First-principles data

SrCaS4 in C2/m by r²SCAN → ρ 2.815 g/cm3, average distance from each atom to its closest neighbor 2.398 Å, unit-cell edge length a 7.353 Å, b 5.628 Å, lattice constant c 7.295 Å, β angle of the conventional unit cell 90.40 °
AlCuNiTi in P-3m1 by r²SCAN → ρ 6.079 g/cm3, average distance from each atom to its closest neighbor 2.435 Å, unit-cell edge length a 4.051 Å, lattice constant c 7.578 Å, mean distance between the titanium site and the 14 closest atoms 2.789 Å
Cu3NS4 in I-42m by r²SCAN → ρ 4.429 g/cm3, average distance from each atom to its closest neighbor 2.049 Å, unit-cell edge length a 5.066 Å, lattice constant c 9.726 Å, mean distance between the nitrogen site and the 4 closest atoms 1.924 Å
Mo6AlSi in P4/mmm by r²SCAN → ρ 8.652 g/cm3, average distance from each atom to its closest neighbor 2.728 Å, unit-cell edge length a 3.857 Å, lattice constant c 8.136 Å, mean distance between the molybdenum site and the 12 closest atoms 2.778 Å
C15 Ir2La by PBEsol → ρ 15.60 g/cm3, average distance from each atom to its closest neighbor 2.856 Å, unit-cell edge length a 7.638 Å, mean distance between the lanthanum site and the 16 closest atoms 3.202 Å; vs experiment: a = 7.686 Å (C15 Cu2Mg type)
Cu3Te6BrCl2 in P1 by PBEsol → ρ 6.061 g/cm3, average distance from each atom to its closest neighbor 2.503 Å, unit-cell edge length a 6.102 Å, b 6.141 Å, lattice constant c 9.143 Å, mean distance between the copper site and the 4 closest atoms 2.532 Å
bismuth oxide fluoride (BiOF) in R-3m by PBEsol → ρ 8.847 g/cm3, average distance from each atom to its closest neighbor 2.330 Å, unit-cell edge length a 3.966 Å, lattice constant c 20.17 Å, mean distance between the bismuth site and the 8 closest atoms 2.463 Å; vs experiment: BiOF (E0_1 type, P4/nmm): density 9.1 g/cm³
NiAg2SiTe4 in I-42m by r²SCAN → ρ 6.034 g/cm3, average distance from each atom to its closest neighbor 2.555 Å, unit-cell edge length a 5.886 Å, lattice constant c 12.92 Å, mean distance between the nickel site and the 4 closest atoms 2.471 Å
NiIr2Cr in I-4m2 by PBEsol → ρ 16.30 g/cm3, average distance from each atom to its closest neighbor 2.575 Å, unit-cell edge length a 3.642 Å, lattice constant c 7.606 Å, mean distance between the iridium site and the 12 closest atoms 2.614 Å
Mn2Zn3Al3 in Pmmm by r²SCAN → ρ 5.770 g/cm3, average distance from each atom to its closest neighbor 2.672 Å, unit-cell edge length a 3.829 Å, b 3.866 Å, lattice constant c 7.523 Å, mean distance between the manganese site and the 12 closest atoms 2.701 Å
Hf3SrBa2O9 in Cmmm by PBEsol → ρ 8.190 g/cm3, average distance from each atom to its closest neighbor 2.230 Å, unit-cell edge length a 5.842 Å, b 17.51 Å, lattice constant c 4.129 Å, mean distance between the hafnium site and the 6 closest atoms 2.065 Å
FeTa7 in I4/mmm by r²SCAN → ρ 16.15 g/cm3, average distance from each atom to its closest neighbor 2.781 Å, unit-cell edge length a 4.568 Å, lattice constant c 13.03 Å, mean distance between the iron site and the 8 closest atoms 2.767 Å
AlReV2 in P4_2/mmc by r²SCAN → ρ 9.510 g/cm3, average distance from each atom to its closest neighbor 2.456 Å, unit-cell edge length a 4.725 Å, lattice constant c 4.928 Å, mean distance between the rhenium site and the 14 closest atoms 2.779 Å
TiCrV2 in P4/mmm by r²SCAN → ρ 6.207 g/cm3, average distance from each atom to its closest neighbor 2.598 Å, unit-cell edge length a 4.239 Å, lattice constant c 3.004 Å, mean distance between the titanium site and the 8 closest atoms 2.598 Å
Nb2VAlO8 in Cm, spins alternating (001) planes by r²SCAN → ρ 4.421 g/cm3, average distance from each atom to its closest neighbor 1.879 Å
ReRuFeAl in F-43m by PBEsol → ρ 11.77 g/cm3, average distance from each atom to its closest neighbor 2.569 Å, unit-cell edge length a 5.933 Å, mean distance between the rhenium site and the 8 closest atoms 2.569 Å
LaNi2In in R-3m by r²SCAN → ρ 7.651 g/cm3, average distance from each atom to its closest neighbor 2.642 Å, unit-cell edge length a 4.454 Å, lattice constant c 14.06 Å, shortest distance between nickel and a neighbouring atom 2.604 Å
RbDySe2 in R-3m by PBEsol → ρ 5.683 g/cm3, average distance from each atom to its closest neighbor 2.994 Å, unit-cell edge length a 4.176 Å, lattice constant c 23.56 Å, mean distance between the rubidium site and the 6 closest atoms 3.391 Å
RuLa3Mg in Pm-3m by r²SCAN → ρ 5.315 g/cm3, average distance from each atom to its closest neighbor 2.995 Å, unit-cell edge length a 5.533 Å, mean distance between the ruthenium site and the 6 closest atoms 2.766 Å
Au2ScYSi2 in P3m1 by r²SCAN → ρ 8.490 g/cm3, average distance from each atom to its closest neighbor 2.648 Å, unit-cell edge length a 4.282 Å, lattice constant c 7.192 Å, average first-shell bond length around the Si site 2.837 Å
SnCdAg2Se4 in Aem2 by r²SCAN → ρ 5.578 g/cm3, average distance from each atom to its closest neighbor 2.570 Å, unit-cell edge length a 8.586 Å, b 8.692 Å, lattice constant c 12.17 Å; vs experiment: SnCdAg2Se4 (orthorhombic, Cmc21): density 5.821 g/cm³ (calculated from X-ray lattice parameters)
AlIn3N3Sb in P3m1 by r²SCAN → ρ 6.058 g/cm3, average distance from each atom to its closest neighbor 2.145 Å, unit-cell edge length a 3.343 Å, lattice constant c 15.16 Å, mean distance between the antimony site and the 4 closest atoms 3.225 Å
Zr6GeBi2 in P-62m, P-62m order with 42% unlike pairs by r²SCAN → ρ 8.384 g/cm3, average distance from each atom to its closest neighbor 2.898 Å, unit-cell edge length a 7.671 Å, lattice constant c 8.068 Å
La2Ag3Pd in Pmm2 by r²SCAN → ρ 8.091 g/cm3, average distance from each atom to its closest neighbor 2.874 Å, unit-cell edge length a 3.750 Å, b 4.764 Å, lattice constant c 8.131 Å, mean distance between the palladium site and the 9 closest atoms 3.066 Å
NiHfGeSi in P4/nmm by r²SCAN → ρ 9.183 g/cm3, average distance from each atom to its closest neighbor 2.506 Å, unit-cell edge length a 3.749 Å, lattice constant c 8.696 Å, mean distance between the nickel site and the 12 closest atoms 2.607 Å
Nb3SbO8F4 in Pmm2 by HSE06 → ρ 4.187 g/cm3, average distance from each atom to its closest neighbor 1.910 Å, unit-cell edge length a 5.628 Å, b 7.557 Å, lattice constant c 5.637 Å, mean distance between the antimony site and the 6 closest atoms 1.936 Å
ZrHfSi2As2 in P4mm by r²SCAN → ρ 7.355 g/cm3, average distance from each atom to its closest neighbor 2.667 Å, unit-cell edge length a 3.601 Å, lattice constant c 8.285 Å, mean distance between the silicon site and the 8 closest atoms 2.691 Å
Be2KBO3Cl2 in R32 by r²SCAN → ρ 2.102 g/cm3, average distance from each atom to its closest neighbor 1.780 Å, unit-cell edge length a 4.449 Å, lattice constant c 25.84 Å, average first-shell bond length around the Cl site 2.100 Å
Ni6RhCr in P4/mmm by PBEsol → ρ 9.645 g/cm3, average distance from each atom to its closest neighbor 2.458 Å, unit-cell edge length a 3.525 Å, lattice constant c 7.025 Å, mean distance between the rhodium site and the 12 closest atoms 2.518 Å
SbSe2 in C2/m, started as C2 by r2SCAN+D3(BJ) → ρ 5.671 g/cm3, average distance from each atom to its closest neighbor 2.523 Å, unit-cell edge length a 16.30 Å, b 4.057 Å, lattice constant c 12.17 Å, β angle of the conventional unit cell 125.5 °
Ga4NP2As in P3m1 by r²SCAN → ρ 4.806 g/cm3, average distance from each atom to its closest neighbor 2.226 Å, unit-cell edge length a 3.734 Å, lattice constant c 12.30 Å, average first-shell bond length around the Ga site 2.291 Å
CuRhCa3 in P2_1/m by r²SCAN → ρ 3.856 g/cm3, average distance from each atom to its closest neighbor 2.828 Å, unit-cell edge length a 7.757 Å, b 4.257 Å, lattice constant c 8.145 Å, β angle of the conventional unit cell 113.3 °